Formula; Space group; Case; experiment; Functional; Remark; Result
Co8SiSn3Ti4; R-3m; -; -; SevenNet-l3i5 (machine-learned potential); without LO-TO splitting; highest phonon wavenumber at q = 0 (without LO–TO splitting) 350 1/cm
Al2As3N3P2; Cm; keeping the In3Al2N3P2 lattice; -; HSE06 hybrid DFT; -; calculated bandgap 0.28 eV
B2Ir; Pmmn; P = 10 GPa; -; LDA (VWN); -; near-Fermi-level density of states (DOS, window half-width ≈ 0.2 eV) 0.264 states/eV per atom
Ge2Si7Sn5; R3m; -2.4% isotropic strain within the (10-10) plane; -; r2SCAN meta-GGA; -; "energy difference ΔE with respect to the unstrained lattice 14.09 meV atom⁻¹; average of the two in-plane principal stresses (tension taken as positive) -3.719 GPa"
FeS; P-6m2; P = 3 GPa; -; DFT (PBEsol); "not the ground state; doubtful"; c 2.915 Å
CaRu2BSi2; P4/mmm; -; -; HSE06 hybrid DFT; doubtful: it includes the strain energy of another functional's geometry; formation energy -0.65 eV per atom
TiCoBi; F-43m; -; -; DFT-LDA; -; formation energy -0.44 eV per atom
NaO6PbTi2; C2/c; -; -; MACE-MPA-0 (machine-learned potential); without LO-TO splitting; highest phonon wavenumber at q = 0 (without LO–TO splitting) 828 1/cm
Hf3Nb3Ge2Si; P-62m; -; -; r2SCAN meta-GGA; -; formation energy -0.55 eV per atom
Cu2O2Sr; I41/amd; -1% isotropic strain within the (100) plane; unstrained Cu2O2Sr (tetragonal, I41/amd): band gap = 3.3 eV (direct); HSE06 hybrid DFT; -; "calculated smallest valence-to-conduction band gap at the same k-point 3.233 eV; harmonic mean of the directional hole effective masses 0.884 m_e; energy difference ΔE with respect to the unstrained lattice 1.644 meV atom⁻¹; average of the two in-plane principal stresses (tension taken as positive) -1.796 GPa"
HfFeRhIn; P-42m; -; -; SOGGA; -; near-Fermi-level density of states (DOS, window half-width ≈ 0.4 eV) 0.518 states/eV per atom
CoRu; P-3m1; -; -; PET-OMat-S (machine-learned potential); -; atomic volume 12.6 Å3/atom